Simulation summary

Formula  Space group  Case  Theory  Remark  Result
tetragonal Ag<sub>2</sub>SrSi<sub>2</sub>  I4/mmm  -  PBEsol + Boltzmann transport  the same calculation in r2SCAN missed its lab check  λ<sub>a</sub> at 295 K, electron mean free path from (ρλ)_a/ρ<sub>ph</sub>,a 15.7 nm; phonon-limited electron mean free path at 295 K along the c axis, calculated as ρλ divided by the phonon-limited resistivity 17.6 nm; λ<sub>e</sub> along a (current-weighted, T = 295 K) 16.4 nm; current-weighted electron mean free path along the c axis at 295 K 17.7 nm
Ru(0001) slab with an ordered (2×2) overlayer of O adatoms in threefold hcp positions (¼ monolayer)  -  C atom (in C9H15Pt; bonded to 3 H and Pt; one of 3 alike) of the adsorbed product of the step Pt(MeCp)Me3 → C9H15Pt* + H* (Pt(MeCp)Me3 dissociates at a C-H bond of the ring's methyl), surface coverage 0.99 nm⁻²  r2SCAN ΔSCF on r2SCAN+rVV10 geometries  its lab check passed, but had no case like this; the product may have lower forms; a charge-transfer final state, so the main line may lie higher  carbon 1s electron binding energy below the Fermi level after calibration against a single experimental peak 284.03 eV